{"formula": "a Σ7 twist (111) grain boundary in Cu, second form", "xc": "PET-MAD (a learned potential)", "excess volume [angstrom]": 0.272}